DFT results

[r2SCAN+rVV10] XeF2 adsorbed on bare GaN(10-10), coverage 1.01 per nm², intact (remark: at best metastable, as a reacted form is lower in r2SCAN+rVV10): Bader net charge on the adsorbed molecule or its fragments = -0.16 e, adsorption-induced change in vacuum level, ΔE_vac = -0.24 eV
[rev-vdW-DF2] adsorbed cyclo[CH(SiI2)CHCHCHCH] on the Si-terminated Mo5Si3(110) surface (remark: some starts fell apart, so it may be short-lived): net adsorbate charge (Bader partitioning of the electron density) = -1.38 e, work function change upon adsorption at one adsorbate per 1.01 nm² = -0.31 eV, wavenumber of the stiffest harmonic adsorbate mode = 3109 cm-1
[r2SCAN+rVV10] CO2 adsorption complex on clean Ti(0001), coverage 0.84 × 10¹⁴ cm⁻², molecular state (remark: the slab's magnetism is unchecked; the slab's magnetism is probably much exaggerated; some Bader basins are ill defined): Bader net charge on the adsorbed molecule or its fragments = -2.16 e
[r2SCAN+rVV10] Ti(NMe2)4 adsorbed on fluorinated bixbyite Y2O3(111), with 3.1 bridging F per nm², coverage 0.52 × 10¹⁴ cm⁻², molecular state: Bader net charge on the adsorbed molecule or its fragments = -0.08 e, adsorption-induced change in vacuum level, ΔE_vac = -0.21 eV
[rev-vdW-DF2] N2H4 on Mo(110) in the presence of preadsorbed acac (2.3 ligands/nm²), 1.75 nm² cell, acac: acetylacetonate (remark: the layer has a lower arrangement that the search missed): net adsorbate charge (Bader partitioning of the electron density) = 0.13 e, ΔΦ (after minus before adsorption) = -0.34 eV, wavenumber of the stiffest harmonic adsorbate mode = 3362 cm-1
[rev-vdW-DF2] Ni(CH2CHCH2)2 adsorbate on delta-Ni2Si(100) indexed with b < a < c, Ni termination, precovered with SiCl at 8.6 nm⁻², supercell area of 1.05 nm² (remark: the layer has a lower arrangement that the search missed): net adsorbate charge (Bader partitioning of the electron density) = 0.15 e, ΔΦ (after minus before adsorption) = -0.60 eV, wavenumber of the stiffest harmonic adsorbate mode = 3117 cm-1
[r2SCAN+rVV10] Hf(NEtMe)4 adsorbed on Si(111), with one Cl on each top Si atom, coverage 0.65 × 10¹⁴ cm⁻², molecular state (remark: the gap nearly closes, so it's sensitive to the cell and method): Bader net charge on the adsorbed molecule or its fragments = 0.04 e, adsorption-induced change in vacuum level, ΔE_vac = -0.10 eV
[rev-vdW-DF2] N* on Ir(111) precovered with 1.9 hfac/nm², 1.61 nm² cell, hfac: hexafluoroacetylacetonate: net adsorbate charge (Bader partitioning of the electron density) = -0.73 e, ΔΦ (after minus before adsorption) = 0.02 eV, wavenumber of the stiffest harmonic adsorbate mode = 539 cm-1
[r2SCAN+rVV10] ZrCl4 adsorption complex on clean Cu(110), coverage 0.93 × 10¹⁴ cm⁻², molecular state: Bader net charge on the adsorbed molecule or its fragments = -0.47 e, change in surface work function due to the adsorbate = 0.19 eV
[rev-vdW-DF2] atomic O on CO-precovered (6.6 nm⁻²) Al/Co-terminated CoAl(110), supercell area of 0.91 nm²: net adsorbate charge (Bader partitioning of the electron density) = -1.49 e, ΔΦ (after minus before adsorption) = 0.09 eV, wavenumber of the stiffest harmonic adsorbate mode = 536 cm-1
[rev-vdW-DF2] SiH3 adsorbed on Si-terminated IrSi(011) (b < a < c) precovered with 5.7 F nm⁻², supercell area of 1.57 nm² (remark: the surface itself rearranges; the layer rearranges into a lower form than its reference; an adsorbed state may be short-lived): net adsorbate charge (Bader partitioning of the electron density) = 0.68 e, ΔΦ (after minus before adsorption) = -0.23 eV, wavenumber of the stiffest harmonic adsorbate mode = 2199 cm-1
[rev-vdW-DF2] Al(CH3CH(CH2)CH3)(iPr-amd) adsorbed on Al/Cu-terminated θ-CuAl2(101), iPr-amd: N,N'-diisopropylacetamidinate: net adsorbate charge (Bader partitioning of the electron density) = 0.31 e, work function change upon adsorption at one adsorbate per 1.88 nm² = -0.95 eV, wavenumber of the stiffest harmonic adsorbate mode = 3058 cm-1
[r2SCAN+rVV10] WF6 adsorbed on hydroxylated monoclinic ZrO2(-111), with 2.3 terminal OH, 2.3 bridging OH and 2.3 H2O per nm², coverage 0.75 per nm², intact (remark: partly dissociated, with a bond stretched by over 18%; a bond of the surface opens): Bader net charge on the adsorbed molecule or its fragments = -0.61 e, adsorption-induced change in vacuum level, ΔE_vac = 0.53 eV
[rev-vdW-DF2] SiH3Cl adsorbate on the silicon-terminated (10-12) face of TaSi2 already covered by 11.8 additional silicon atoms per square nanometer, supercell area of 1.53 nm²: net adsorbate charge (Bader partitioning of the electron density) = -0.06 e, ΔΦ (after minus before adsorption) = 0.04 eV, wavenumber of the stiffest harmonic adsorbate mode = 2193 cm-1
[rev-vdW-DF2] CH3N(CH3)CH2CH2NCH* on Al-terminated Ni2Al3(10-11): net adsorbate charge (Bader partitioning of the electron density) = -2.39 e, work function change upon adsorption at one adsorbate per 1.21 nm² = -0.99 eV, wavenumber of the stiffest harmonic adsorbate mode = 3022 cm-1
[rev-vdW-DF2] SiHCl3 adsorbed on Si-terminated tetragonal MoSi2(112) precovered with 8.1 CO per nm², supercell area of 1.24 nm² (remark: the surface itself rearranges; the layer rearranges into a lower form than its reference; an adsorbed state may be short-lived; the layer has a lower arrangement that the search missed; may include a further rebuilding of the surface): net adsorbate charge (Bader partitioning of the electron density) = 0.03 e, ΔΦ (after minus before adsorption) = -0.08 eV, wavenumber of the stiffest harmonic adsorbate mode = 2264 cm-1